CaNbVO6 (Cm)
functional: r2SCAN
strong optical absorption onset E_onset at 10 μm⁻¹: 3.071 eV
n at 589 nm: 2.408
k (589 nm): 0.000
n at 193 nm: 2.027

orthorhombic BaCu3O4 (Cmmm, no. 65), [001] axis strained uniaxially by +2.25%
functional: r2SCAN-L
remark: doubtful
maximum site-projected spin moment: 0.475 μB